Calculated properties

Q: What does r²SCAN+rVV10 and HSE06 give for C5H4MnN2O5 (space group P21)?
A: The highest longitudinal-optic (LO) polar mode frequency is 3509 cm^-1.

Task: estimate the r²SCAN result for Fe7Pt (space group Im-3m).
Answer: √⟨u²⟩ per Cartesian component for Fe at 298 K 0.066 Å and √⟨u²⟩ per Cartesian component for Pt at 298 K 0.056 Å

Task: estimate the r²SCAN result for SrTi2O5 (space group C2) (remark: signs depend on the cell's orientation).
Answer: piezoelectric coefficient d14 0.1 pC/N, piezoelectric coefficient d16 0.7 pC/N, piezoelectric coefficient d21 -0.5 pC/N, piezoelectric coefficient d22 11.7 pC/N, piezoelectric coefficient d23 -7.5 pC/N and piezoelectric coefficient d25 0.8 pC/N

Task: estimate the r²SCAN result for Sr2Pb2DyCu3O8 (space group P4/mmm) (remark: has imaginary modes; without LO-TO splitting).
Answer: ω_max(Γ) 644 cm^-1